Simulation summary

When the (10-13) face of ScBC (space group P63/mmc, #194) is calculated with r²SCAN, the work function φ is 3.42 eV.
When the (110) surface of Co3Rh3Al2 (space group P4/mmm) is calculated with r²SCAN, the work function φ is 4.77 eV.
When the (331) face of Pt9As8 (space group Fm-3m, #225) is calculated with r²SCAN+rVV10, the work function φ is 5.05 eV.
We ran r²SCAN on the (111) face of AgSn2Te3 (space group P4/mmm, #123) and found that its work function φ is 4.57 eV.